* BaCa2Ga2Al2 (No. 166): r²SCAN CIELAB lightness L* 80, a* (CIELAB colour) -2, CIELAB b* 2, CIELAB chroma C* 3
* Cs2NbOF5 (I4mm): r²SCAN shifted to the HSE06 gap long-wavelength limit of the optical refractive index n∞ 1.54, electronic contribution to the dielectric constant 2.36, n(589 nm) 1.55, optical birefringence (λ → ∞) 0.089, birefringence at 589 nm 0.096, Abbe number 59
* CuReCl6 (No. 12): r²SCAN+rVV10 formation energy per atom -0.8 eV per atom
* TiPdZn (P-62m): r²SCAN formation energy per atom -0.5 eV per atom
* Zr3Ir2CuZn2Al (No. 38): r²SCAN mean imaginary part of the interband dielectric function from 800 to 2500 nm 40
* Li3Y2NpSe6 (No. 12): r²SCAN saturation magnetisation μ_0M_s 0.16 T
* Tb2Tl (No. 59): r²SCAN modulus of rigidity (G) 27.2 GPa, Young's modulus E 70.6 GPa, Poisson's coefficient ν 0.30, ρ_calc 10.2 g cm⁻³, bulk modulus B 57.8 GPa, Ranganathan–Ostoja-Starzewski anisotropy index 0.75
* Y4Ru3Cu (No. 123): r²SCAN mean atomic volume 20 Å^3/atom